ωB97X-D3(BJ) predicts that the product complex of the gas-phase ligand exchange GeCl4 + Al(N(CH3)2)3 → GeCl3N(CH3)2 + Al(N(CH3)2)2Cl (multiplicity = 1) has an entropy difference ΔS vs. free reactants (298 K, 1 bar) of -201.6 J/(mol K), a Ge···N separation in the additional bonding contact between the reactants of 2.03 Å, a Mayer bond order of the additional Ge–N bond between the two reactants of 0.65 and a net Hirshfeld charge on the first reactant moiety of -0.27 e.
ωB97X-D3(BJ) predicts that the reactant complex (RC) of the protolysis SiH2Cl2(g) + N2H4(g) → SiH2ClNHNH2(g) + HCl(g) (multiplicity = 1) has an entropy difference ΔS vs. free reactants (298 K, 1 bar) of -147.4 J/(mol K) and a net Hirshfeld charge on the first reactant moiety of -0.21 e.